compound; symmetry; method; energy of mixing from WAlBi and WAlSb in the I4mm structure [meV/atom]
W2Al2BiSb; Amm2; PET-OMat-S (machine-learned potential); 13.52